## Eu3FeO [Pm-3m]
SevenNet-0 (machine-learned potential) results
modulus of rigidity (Hill average): 25.58 GPa
isotropic Young's modulus in the Voigt–Reuss–Hill (VRH) scheme: 63.93 GPa
c11: 76.09 GPa
c12: 25.71 GPa
c44: 25.85 GPa
isotropic Poisson ratio (VRH): 0.249

## Ga3As2Sb [I-4m2]
PET-OMAD-S (machine-learned potential) results
modulus of rigidity (Hill average): 33.88 GPa
isotropic Young's modulus in the Voigt–Reuss–Hill (VRH) scheme: 84.87 GPa
c11: 108.5 GPa
c12: 22.04 GPa
c13: 42.01 GPa
c33: 85.40 GPa

## Cd2HgS2Se [P3m1]
PBE results
modulus of rigidity (Hill average): 15.74 GPa
isotropic Young's modulus in the Voigt–Reuss–Hill (VRH) scheme: 42.67 GPa
c11: 75.55 GPa
c12: 38.56 GPa
c13: 33.52 GPa
c33: 80.71 GPa

## In4NPAs2 [Cm]
LDA results
remark: doubtful
modulus of rigidity (Hill average): 27.35 GPa
isotropic Young's modulus in the Voigt–Reuss–Hill (VRH) scheme: 72.64 GPa
isotropic Poisson ratio (VRH): 0.328
Vickers hardness (empirical model): 4.130 GPa
longitudinal wave speed cL in a polycrystal: 4.309 km s⁻¹
transverse elastic wave velocity in the polycrystal: 2.180 km s⁻¹

## beryllium chloride (BeCl2) [P-3m1]
LDA results
modulus of rigidity (Hill average): 17.65 GPa
isotropic Young's modulus in the Voigt–Reuss–Hill (VRH) scheme: 45.38 GPa
energy relative to the Ibam phase: 172.8 meV/atom
isotropic Poisson ratio (VRH): 0.285

## PbGeSi4N8 [Pm]
PET-OMat-S (machine-learned potential) results
modulus of rigidity (Hill average): 74.40 GPa
isotropic Young's modulus in the Voigt–Reuss–Hill (VRH) scheme: 192.2 GPa
isotropic Poisson ratio (VRH): 0.292
longitudinal wave speed cL in a polycrystal: 7.148 km s⁻¹
transverse elastic wave velocity in the polycrystal: 3.874 km s⁻¹
Debye temperature from elastic constants: 561.1 K

## In2Ga3N5 [R3m]
GFN1-xTB (tight binding) results
modulus of rigidity (Hill average): 41.06 GPa
isotropic Young's modulus in the Voigt–Reuss–Hill (VRH) scheme: 106.9 GPa
c11: 145.7 GPa
c12: 60.15 GPa
c13: 56.54 GPa
c33: 171.3 GPa

## SiGe [P3m1]
GFN1-xTB (tight binding) results
modulus of rigidity (Hill average): 39.88 GPa
isotropic Young's modulus in the Voigt–Reuss–Hill (VRH) scheme: 102.2 GPa
c11: 136.9 GPa
c12: 52.80 GPa
c13: 44.18 GPa